amorphous Al2O3 with 7.2 OH per nm², reaction [C8H17O3P]H* + MoCl5 → [C8H17O3P]MoCl4* + HCl at a full inhibitor layer of octylphosphonic acid (bound by OctPO3H2 → OctPO3H2*; 4.5 per nm²), less one molecule per cell,, 1.11 nm² cell, gas at 10 Pa by transition-state theory on r2SCAN+rVV10 (remark: not checked against measurements; a chelated product may be lower; from a constrained structure, not a true saddle; one patch of a glass that a learned potential made; the products lie above the transition state; the reference layer relaxed to a lower form; the separated products may be too high; the slab has a lower form; with estimated vibrations) => log10 of the net rate per site in s⁻¹, ignoring competing reactions (250 °C) 4.1, log10 of the net rate per site in s⁻¹, ignoring competing reactions (400 °C) 3.3, log10 of the net rate per site in s⁻¹, ignoring competing reactions (550 °C) 2.3
unpassivated a-HfO$_{2}$ slab without adsorbates, reaction Ru(tmm)(CO)3 → Ru(tmm)(CO)2* + CO (Ru(tmm)(CO)3 = tricarbonyl(trimethylenemethane)ruthenium) at a full inhibitor layer of aniline (bound by aniline → C6H6N* + H*; 1.7 per nm²), lateral cell area 1.19 nm², under 10 Pa of gas by transition-state theory on HSE06-D3(BJ)//r2SCAN+rVV10 (remark: not checked against measurements; an unconfirmed saddle; one patch of a glass that a learned potential made; with estimated vibrations) => log10 of the net rate per site in s⁻¹, ignoring competing reactions (150 °C) -15.0, log10 of the net rate per site in s⁻¹, ignoring competing reactions (250 °C) -12.3, log10 of the net rate per site in s⁻¹, ignoring competing reactions (350 °C) -10.5